Cs2KAmBr6 (Fm-3m) / r2SCAN+rVV10 / sizes of spin moments (with spin-orbit coupling, Am) 5.62 μB / net spin moment (with spin-orbit coupling) 5.84 μB per formula unit
Nb6Mo2Ga (No. 164) / r2SCAN meta-GGA / mean Bader basin volume (Nb) 16.4 Å³ / mean Bader basin volume (Mo) 19.4 Å³ / mean Bader basin volume (Ga) 16.7 Å³
YSc2Zr (C2/m) / r2SCAN meta-GGA / bulk modulus 53 GPa
LiScI4 (C2/m) / HSE06 hybrid DFT / computed band gap 2.54 eV
YbPu(BO3)2 (No. 148) / r2SCAN+U / magnetisation 0.38 T / spin polarisation at Fermi level 100 %
C6H7BrO4 (No. 2) / r2SCAN+rVV10 / electrons per atom (filled shells, Br 4p) 5.1 / band centre from the valence band top (filled shells, Br 4p) -1.10 eV
SrRhCuZn (No. 160) / r2SCAN meta-GGA / quadrupole coupling size (Zn) 24.1 MHz / highest NQR line (Zn) 7.23 MHz
YRh3Zn2 (P6/mmm) / r2SCAN meta-GGA / states at the Fermi level per eV per atom of its element (Y 4d) 0.46 / states at the Fermi level per eV per atom of its element (Rh 4d) 0.73 / states at the Fermi level per eV per atom of its element (Zn 3d) 0.028
Ca3MgSn (Cmcm) / r2SCAN meta-GGA / width of hyperbolic range 0.19 eV / mean interband ε2 from 800 to 2500 nm 20
Ti3Pt2Ga3 (P-62m) / r2SCAN meta-GGA / mean Bader charge (Ti) 1.40 e / mean Bader charge (Pt) -1.59 e / mean Bader charge (Ga) -0.34 e
La5CoIn2 (No. 55) / r2SCAN meta-GGA (remark: metallic, and in good metals electrons carry most of the heat) / bulk over shear modulus 2.72 / longitudinal sound speed 3.05 km/s / transverse sound speed 1.51 km/s / mean sound speed 1.70 km/s / Debye temperature 160 K / minimum lattice thermal conductivity 0.34 W/(m K)
Ti3Ir2Au3 (No. 189) / r2SCAN meta-GGA / wavelength (dip in reflectance) 410 nm / reflectance (dip in reflectance) 48 %